Calculations on orthorhombic In$_{2}$Ga$_{2}$As$_{3}$Sb (Fmm2) with DFT (r2SCAN) yield a calculated gap between the highest occupied and lowest unoccupied levels of 0.095 eV.
Calculations on the (110) face of cubic BaSiF$_{6}$ (barium hexafluorosilicate) (Fm$\bar{3}$m) (12.1 Å thick layer) with rev-vdW-DF2 yield a valence band maximum below the vacuum level of 7.51 eV.